{"compound": "orthorhombic AuCu2Zn", "space_group": "Pmm2", "system": "substitutional Ag impurity at the Zn site, substitution level 1/8", "method": "DFT-HSE06", "average DOS within approximately ±0.4 eV of the Fermi level [states/eV per atom]": 0.234}
{"compound": "monoclinic Li2NiCuO4", "space_group": "P2/m", "method": "BLYP", "average DOS within approximately ±0.4 eV of the Fermi level [states/eV per atom]": 0.177}
{"compound": "tetragonal Ag5Al4", "space_group": "I4/mmm", "system": "neutral vacancy on the Ag sublattice (next to 6 Ag and 6 Al), supercell of 27 atoms", "method": "DFT-HSE06", "average DOS within approximately ±0.4 eV of the Fermi level [states/eV per atom]": 0.297}
{"compound": "Mg2Pt9Ni", "space_group": "P4/mmm", "system": "Zn substituting for Mg, 1 in 8", "method": "DFT-r2SCAN", "average DOS within approximately ±0.4 eV of the Fermi level [states/eV per atom]": 0.843, "electron spin polarization in an energy window around EF [%]": -13.54}